Calculated properties

Na2GdIO6 (space group P21/c) by r2SCAN -> calculated smallest direct band-gap energy Eg,dir 3.50 eV, calculated fundamental gap including spin–orbit effects 3.35 eV